First-principles data

We ran rev-vdW-DF2 on a 2D sheet of SnHfO3 (#148) (1 layer) and found that its mean distance to the closest neighbouring atom is 2.101 Å, its vertical distance between the top and bottom atoms is 4.426 Å and its cell length a is 5.402 Å.
When a (11-20)-oriented PtNiAl3 surface (#156) (8.3 Å film) is calculated with GGA-PBE, the mean distance to the closest neighbouring atom is 2.469 Å, the distance between the top and bottom atomic planes of the slab is 6.309 Å and the min. internuclear distance is 2.410 Å.
We ran GGA-PBE on a (11-20)-oriented delta-tungsten mononitride surface (#187) (10.0 Å film) and found that its mean distance to the closest neighbouring atom is 2.155 Å, its distance between the top and bottom atomic planes of the slab is 8.477 Å and its min. internuclear distance is 2.108 Å.
We ran r2SCAN meta-GGA on a (110)-oriented rock-salt cadmium oxide surface (8.3 Å film) and found that its mean distance to the closest neighbouring atom is 2.297 Å, its distance between the top and bottom atomic planes of the slab is 6.520 Å and its min. internuclear distance is 2.272 Å.
We ran GGA-PBEsol on a (111)-oriented beta-cobalt surface (6.0 Å film) and found that its mean distance to the closest neighbouring atom is 2.433 Å, its distance between the top and bottom atomic planes of the slab is 3.952 Å and its min. internuclear distance is 2.433 Å.
We ran GGA-PBE on a (110)-oriented CsTlClI surface (#99) (3.5 Å film) and found that its mean distance to the closest neighbouring atom is 3.179 Å, its distance between the top and bottom atomic planes of the slab is 0.000 Å and its min. internuclear distance is 2.800 Å.
When a sheet of GaBi2SbTe6 is calculated with GGA-PBE, the mean distance to the closest neighbouring atom is 2.956 Å, the vertical distance between the top and bottom atoms is 7.594 Å, the cell length a is 4.277 Å, the b lattice parameter is 7.493 Å, the average distance d_avg from Bi to the 6 nearest atoms is 3.175 Å and the average distance d_avg from Ga to the 6 nearest atoms is 3.008 Å.
When a (10-10)-oriented ZrReSi surface (#189) (12.0 Å film) is calculated with GGA-PBEsol, the mean distance to the closest neighbouring atom is 2.561 Å, the distance between the top and bottom atomic planes of the slab is 10.59 Å and the min. internuclear distance is 2.421 Å.
When a 2D sheet of InGa5Te5Se (#8) (2 layers) is calculated with PBE+D3(BJ), the mean distance to the closest neighbouring atom is 2.580 Å, the vertical distance between the top and bottom atoms is 12.88 Å and the avg. interlayer spacing is 7.392 Å.
When a (110)-oriented fcc copper surface (10.1 Å film) is calculated with GGA-PBEsol, the mean distance to the closest neighbouring atom is 2.473 Å, the distance between the top and bottom atomic planes of the slab is 8.690 Å and the min. internuclear distance is 2.461 Å.
We ran GGA-PBEsol on a (11-20)-oriented In4AlP3Sb2 surface (#160) (8.6 Å film) and found that its mean distance to the closest neighbouring atom is 2.533 Å, its distance between the top and bottom atomic planes of the slab is 7.760 Å and its min. internuclear distance is 2.322 Å.
We ran GGA-PBEsol on a (10-10)-oriented HfMnGe surface (#189) (17.0 Å film) and found that its mean distance to the closest neighbouring atom is 2.542 Å, its distance between the top and bottom atomic planes of the slab is 15.51 Å and its min. internuclear distance is 2.396 Å.
When a (10-10)-oriented BaSr2O3 surface (#164) (12.8 Å film) is calculated with GGA-PBEsol, the mean distance to the closest neighbouring atom is 2.436 Å, the distance between the top and bottom atomic planes of the slab is 11.06 Å and the min. internuclear distance is 2.287 Å.
We ran GGA-PBE on a (110)-oriented CuAl surface (#123) (6.2 Å film) and found that its mean distance to the closest neighbouring atom is 2.595 Å, its distance between the top and bottom atomic planes of the slab is 4.130 Å and its min. internuclear distance is 2.560 Å.
When the (001) surface of TiGeSi (C2/c) (10.9 Å film) is calculated with GGA-PBE, the mean distance to the closest neighbouring atom is 2.567 Å, the distance between the top and bottom atomic planes of the slab is 9.151 Å and the min. internuclear distance is 2.478 Å.
When the (100) surface of HfO2 (Pca21) (5.3 Å film) is calculated with GGA-PBE, the mean distance to the closest neighbouring atom is 1.992 Å, the distance between the top and bottom atomic planes of the slab is 4.535 Å and the min. internuclear distance is 1.974 Å.
When a (10-10)-oriented wurtzite gallium nitride surface (#186) (5.5 Å film) is calculated with GGA-PBEsol, the mean distance to the closest neighbouring atom is 1.841 Å, the distance between the top and bottom atomic planes of the slab is 3.636 Å and the min. internuclear distance is 1.816 Å.
We ran GGA-PBE on a (11-20)-oriented ordered Hf0.5Zr0.5C surface (#166) (6.6 Å film) and found that its mean distance to the closest neighbouring atom is 2.170 Å, its distance between the top and bottom atomic planes of the slab is 4.729 Å and its min. internuclear distance is 2.152 Å.
We ran GGA-PBE on the (010) surface of WMo2 (Fmmm) (4.5 Å film) and found that its mean distance to the closest neighbouring atom is 2.579 Å, its distance between the top and bottom atomic planes of the slab is 2.051 Å and its min. internuclear distance is 2.573 Å.
We ran GGA-PBEsol on the (11-20) surface of AgGaNBr (R3m) (6.7 Å film) and found that its mean distance to the closest neighbouring atom is 2.115 Å, its distance between the top and bottom atomic planes of the slab is 6.831 Å and its min. internuclear distance is 1.834 Å.
We ran PBE+D3(BJ) on a 2D sheet of Hf2SSe2Te (#6) (2 layers) and found that its mean distance to the closest neighbouring atom is 2.633 Å, its vertical distance between the top and bottom atoms is 9.816 Å and its avg. interlayer spacing is 6.325 Å.
We ran GGA-PBE on a (100)-oriented ordered Ta0.5Nb0.5N surface (#44) (8.9 Å film) and found that its mean distance to the closest neighbouring atom is 2.158 Å, its distance between the top and bottom atomic planes of the slab is 7.246 Å and its min. internuclear distance is 2.050 Å.
When the (100) surface of In2AlN3 (Cmc21) (5.1 Å film) is calculated with GGA-PBE, the mean distance to the closest neighbouring atom is 1.981 Å, the distance between the top and bottom atomic planes of the slab is 3.222 Å and the min. internuclear distance is 1.923 Å.
We ran GGA-PBEsol on a (100)-oriented PtPdGeSi surface (#31) (5.4 Å film) and found that its mean distance to the closest neighbouring atom is 2.403 Å, its distance between the top and bottom atomic planes of the slab is 3.562 Å and its min. internuclear distance is 2.357 Å.
When the (010) facet of Ge2Sb2Te5 (GST) (#8) (9.0 Å film) is calculated with r2SCAN meta-GGA, the mean distance to the closest neighbouring atom is 2.787 Å, the distance between the top and bottom atomic planes of the slab is 6.362 Å and the min. internuclear distance is 2.674 Å.
We ran GGA-PBEsol on the (11-20) surface of SrMg2Bi2 (P-3m1) (7.2 Å film) and found that its mean distance to the closest neighbouring atom is 2.977 Å, its distance between the top and bottom atomic planes of the slab is 5.181 Å and its min. internuclear distance is 2.869 Å.
When a (010)-oriented TiTaAl4 surface (#38) (7.8 Å film) is calculated with GGA-PBEsol, the mean distance to the closest neighbouring atom is 2.731 Å, the distance between the top and bottom atomic planes of the slab is 6.176 Å and the min. internuclear distance is 2.672 Å.
We ran GGA-PBE on a (100)-oriented Y2AlSi2 surface (#71) (12.2 Å film) and found that its mean distance to the closest neighbouring atom is 2.679 Å, its distance between the top and bottom atomic planes of the slab is 10.29 Å and its min. internuclear distance is 2.409 Å.
We ran GGA-PBEsol on the (010) surface of Ni2SiGe (Pmc21) (11.3 Å film) and found that its mean distance to the closest neighbouring atom is 2.283 Å, its distance between the top and bottom atomic planes of the slab is 9.870 Å and its min. internuclear distance is 2.215 Å.
We ran r2SCAN meta-GGA on a (11-20)-oriented GeC5 surface (#156) (8.3 Å film) and found that its mean distance to the closest neighbouring atom is 1.567 Å, its distance between the top and bottom atomic planes of the slab is 9.061 Å and its min. internuclear distance is 1.384 Å.
When the (001) facet of LuTaO4 (lutetium tantalate) (#13) (10.5 Å film) is calculated with GGA-PBE, the mean distance to the closest neighbouring atom is 1.941 Å, the distance between the top and bottom atomic planes of the slab is 9.592 Å and the min. internuclear distance is 1.828 Å.
When a (11-20)-oriented HfZrCN surface (#156) (6.4 Å film) is calculated with GGA-PBE, the mean distance to the closest neighbouring atom is 2.146 Å, the distance between the top and bottom atomic planes of the slab is 4.816 Å and the min. internuclear distance is 2.089 Å.